DFT results

Q: What does LDA give for TlSbF4 (space group C2)?
A: The direction-averaged hole mass mh (harmonic mean) is 1.660 m_0.

Q: What does rev-vdW-DF2 give for ordered GeSe0.75Te0.25 (space group Pm) (uniaxially strained by -1.6% along [010])?
A: The direction-averaged hole mass mh (harmonic mean) is 0.315 m_0, the strain-induced change in total energy is 0.978 meV/atom and the stress along the uniaxial loading direction (positive for tension) is -0.761 GPa.

Q: What does SCAN give for In2Al4P5Sb (space group P3m1)?
A: The direction-averaged hole mass mh (harmonic mean) is 0.281 m_0.

Q: What does TASK give for Cs2NaTa3O9 (space group P-3m1) (remark: doubtful)?
A: The direction-averaged hole mass mh (harmonic mean) is 1.491 m_0.

Q: What does optB88-vdW give for HfSi2O6 (space group C222) (at 5 gigapascals) (remark: doubtful)?
A: The direction-averaged hole mass mh (harmonic mean) is 1.753 m_0.

Task: estimate the N12 result for C4H3N3 (space group Pc) (uniaxially strained by +4.5% along [001], zero transverse strain) (remark: doubtful).
Answer: direction-averaged hole mass mh (harmonic mean) 7.052 m_0

Q: What does TASK give for Cs2NaLi2Br5 (space group P-1) (remark: doubtful)?
A: The direction-averaged hole mass mh (harmonic mean) is 1.665 m_0.

Q: What does mBJ give for BaHfAsPO8 (space group Cm) (ε_biax = +2.4% in the (100) plane) (remark: doubtful)?
A: The direction-averaged hole mass mh (harmonic mean) is 5.865 m_0.

Q: What does WC give for Zr3GeO8 (space group I-42m)?
A: The direction-averaged hole mass mh (harmonic mean) is 1.918 m_0.

Q: What does rSCAN give for TiAlO3 (space group R3m) (remark: doubtful)?
A: The direction-averaged hole mass mh (harmonic mean) is 5.101 m_0.

Task: estimate the r²SCAN result for CsRbHgTe (space group P-43m).
Answer: direction-averaged hole mass mh (harmonic mean) 0.984 m_0 and energy relative to the ordered F-43m structure -8.137 meV/atom

Q: What does AM05 give for RbIBr6 (space group R-3m)?
A: The direction-averaged hole mass mh (harmonic mean) is 0.154 m_0.

Task: estimate the r²SCAN result for BaBiSbB2O7 (space group R3).
Answer: direction-averaged hole mass mh (harmonic mean) 1.258 m_0

Task: estimate the r²SCAN+rVV10 result for C5H8Te3 (space group C2/c) (at 2 gigapascals).
Answer: direction-averaged hole mass mh (harmonic mean) 0.750 m_0

Q: What does r²SCAN give for Al2Ge2O7 (space group C2/c)?
A: The direction-averaged hole mass mh (harmonic mean) is 4.687 m_0.

Q: What does r²SCAN+D3(BJ) give for C2H6Br5SeTa (space group Cmc21) (+1.6% biaxial strain in the (100) plane, other dimensions held)?
A: The direction-averaged hole mass mh (harmonic mean) is 2.979 m_0, the strain-induced change in total energy is 0.660 meV/atom and the average in-plane stress (tensile positive) is 0.306 GPa.